NaGeSbO5 in C2/c / r²SCAN / rms displacement of Na along the a axis at 298 K: 0.128 Å / √⟨u_b²⟩ of Na at 298 K: 0.088 Å / root mean square atomic displacement (Na, ∥ c, 298 K): 0.210 Å / rms displacement of Ge along the a axis at 298 K: 0.064 Å / √⟨u_b²⟩ of Ge at 298 K: 0.059 Å / root mean square atomic displacement (Ge, ∥ c, 298 K): 0.068 Å